First-principles data

A neutral oxygen monovacancy in triclinic KAlH4P4O14 (space group P-1) (under O-rich conditions, 2i site with fractional coordinates 0.31, 0.78, 0.34) was studied in r2SCAN+rVV10, where its unrelaxed formation energy equals 6.11 eV and its change of net moment equals 0.0 μB.